Simulation summary

orthorhombic thallium difluorophosphate (Cmcm); r²SCAN+rVV10; density 5.23 g/cm³; energy above competing phases 38 meV/atom; cohesive energy 4.53 eV/atom